Calculated properties

At the DFT (r2SCAN) level, tetragonal Pt4CuAl3 in P4/mmm shows a theoretical E_gap of 0.00 eV. At the hybrid DFT (HSE06) level, orthorhombic V2Al in Cmcm (+3% (010) biaxial strain, out-of-plane dimension fixed) shows an average DOS within approximately ±0.2 eV of the Fermi level of 0.568 states/eV per atom, a strain energy of 27.57 meV atom⁻¹ and a half-trace of the in-plane stress tensor (compression negative) of 10.13 GPa. At the DFT (r2SCAN) level, trigonal Ba2SrZn2 in P-3m1 shows an electrical resistivity at 300 K of 100.7 uOhm cm. At the PET-OMAD-S (machine-learned potential) level, rhombohedral InGa4N3As2 in R3m shows a lowest optical-branch frequency at the BZ center (negative for an imaginary mode) of 38.36 cm-1.